cyclic surface species [C(CH(CH3)2)CH2CH2CH(CH3)CH2CH2] on Ru(0001); rev-vdW-DF2 (remark: some starts fell apart, so it may be short-lived); shortest bond from adsorbate C to surface Ru 2.26 Å; shortest bond from adsorbate H to surface Ru 1.92 Å; longest C-C bond length within the adsorbate 1.55 Å; C-H bond length within the adsorbate 1.15 Å